DFT results

At the r²SCAN level, Tl4In2Cr3HfTi2Se16 in C2 shows a rigidity modulus of 14 GPa and a Young's modulus of 36 GPa.

At the r2SCAN for the defects, against the other code's G0W0 band edges level, Sr2AsO4Cl in Pbcm shows a p-type pinning energy E_pin(p) − E_VBM(G₀W₀) of 2.13 eV and an n-type Fermi-level limit below the G₀W₀ conduction band edge of 1.00 eV.